Calculated properties

Calculations on an As dangling bond with one As, one Ga and one In back-bond near the Al2O3/As-terminated In0.5Ga0.5As(001) interface (1.4 Å into the In0.5Ga0.5As from interface 2, the lower As-terminated (001) face of In0.5Ga0.5As against Al2O3, total charge 0, reaction: among the atoms of As• + H2S, a step that forms As-S) with LC-ωPBE (remark: one path at one site in one model; the start was held apart, and is no minimum; not checked against measurements) yield an energy of the reaction-path starting point relative to the neutral dangling bond and H2S at infinite separation of -0.17 eV.